HSE06 predicts that neutral Se on the Ga site (next to 1 Ga, 1 S and 2 Se) in a sheet of Ga₂SeS (32 atoms per supercell) (remark: doubtful) has a VBM depth below vacuum of 5.92 eV.

r²SCAN predicts that S substituting for Te in a sheet of WTe2 (1 in 24) (remark: doubtful) has a VBM depth below vacuum of 4.91 eV.

r²SCAN+D3(BJ) predicts that a sheet of Bi2In2Sb2Te9 in Cm (1 layer) (remark: doubtful) has a VBM depth below vacuum of 5.22 eV.

r²SCAN+rVV10 predicts that the (100) facet of tetragonal sodium strontium cobalt oxide (Na₂SrCoO₄) in No. 82 (11.4 Å thick) has a VBM depth below vacuum of 5.13 eV.

r²SCAN+D3(BJ) gives the (110) facet of tetragonal hafnium monosulfide in No. 109 (13.1 Å thick) a VBM depth below vacuum of 2.88 eV.

HSE06 predicts that the (100) surface of CdHgZnS3 in P21 (12.0 Å film) has a VBM depth below vacuum of 6.46 eV.

r²SCAN+rVV10 gives the (100) facet of orthorhombic CaMnOS in No. 36 (9.4 Å thick) (remark: not the ground state) a VBM depth below vacuum of 3.93 eV.

GAM gives the (010) facet of orthorhombic yttrium scandium indium nitride (Y₃Sc₂InN₆) in No. 65 (7.1 Å thick) a VBM depth below vacuum of 3.30 eV.

r²SCAN gives the (001) facet of monoclinic magnesium metavanadate in No. 15 (5.4 Å thick) a VBM depth below vacuum of 7.73 eV.

BEEF-vdW gives a two-dimensional crystal of monoclinic Pt₅Se₉Te in No. 8 (2-layer slab) (remark: doubtful) a VBM depth below vacuum of 5.32 eV.

LDA predicts that a two-dimensional crystal of trigonal scandium(III) selenide in No. 164 (thickness 1 layer) has a VBM depth below vacuum of 6.45 eV.

LDA predicts that a sheet of Hf2ZrTiSe8 in P2 (2 layers) has a VBM depth below vacuum of 5.76 eV.

HISS+SOC gives a (010) surface slab of potassium lithium antimonide (KLi₂Sb) (thickness ≈ 14 Å, indices referred to the ordered cell, Na substituted for the outermost Li) a VBM depth below vacuum of 2.23 eV.

r²SCAN gives the (112̄0) facet of rhombohedral rubidium niobium chloride (RbNbCl₆) in No. 166 (19.2 Å thick) a VBM depth below vacuum of 7.62 eV.

r²SCAN predicts that a sheet of Sn2S3Te has a VBM depth below vacuum of 6.23 eV.

HSE06 predicts that the (101̄0) facet of rhombohedral Pb₄S₂SeTe in No. 166 (5.0 Å thick) has a VBM depth below vacuum of 5.18 eV.

HSE06+D3 predicts that a two-dimensional crystal of orthorhombic WMoSSe₃ in No. 26 (2-layer slab) (remark: doubtful) has a VBM depth below vacuum of 5.88 eV.

SG4 gives the (112̄0) facet of trigonal Y₂SSeH₂ in No. 164 (7.5 Å thick) a VBM depth below vacuum of 4.93 eV.

HSE06 gives the (100) facet of rhodium(III) oxide(II) (7.2 Å thick) a VBM depth below vacuum of 5.53 eV.

HSE06 predicts that the (100) surface of Ca2BiF in P4/nmm (11.6 Å film) has a VBM depth below vacuum of 3.30 eV.

GGA-PBEsol predicts that a (001) film of YAgS2 (about 12 Å thick (on the ordered crystal's own axes), with Te for the outermost S) has a VBM depth below vacuum of 5.55 eV.

optB88-vdW gives a (001) surface slab of TlCO₂H (approx. thickness 9 Å, S instead of the outermost O) a VBM depth below vacuum of 5.81 eV.

HSE06 gives the (010) surface of Mg2CdZnO4 in Cm (6.7 Å film) a VBM depth below vacuum of 6.56 eV.

LDA gives the (010) surface of In3Al2NP4 in Cm (7.8 Å film) a VBM depth below vacuum of 5.62 eV.

r²SCAN+D4 gives the (010) facet of orthorhombic cadmium zinc telluride (CdZn₂Te₃) in No. 44 (13.2 Å thick) a VBM depth below vacuum of 5.44 eV.

r²SCAN gives the (100) facet of monoclinic K₂HOBr in No. 11 (12.6 Å thick) a VBM depth below vacuum of 4.68 eV.

HSE06 predicts that the (100) facet of tetragonal terbium silver telluride (TbAgTe₂) in No. 113 (13.9 Å thick) (remark: not the ground state) has a VBM depth below vacuum of 5.76 eV.

r²SCAN gives the (001) facet of orthorhombic bismuth indium sulfide (BiInS₃) in No. 62 (6.5 Å thick) a VBM depth below vacuum of 6.19 eV.

GGA-PBEsol gives the (010) surface of Hg3STe2 in Cmc21 (3.8 Å film) a VBM depth below vacuum of 5.15 eV.

HSE06 predicts that the (100) facet of monoclinic lead tin selenide (Pb₄SnSe₅) in No. 12 (6.2 Å thick) has a VBM depth below vacuum of 4.69 eV.

HSE06 predicts that the (112̄0) facet of wurtzite cadmium oxide in No. 186 (14.5 Å thick) has a VBM depth below vacuum of 6.41 eV.

GGA-PBEsol predicts that the (110) surface of NaAuC2 in P4/mmm (5.3 Å film) has a VBM depth below vacuum of 5.53 eV.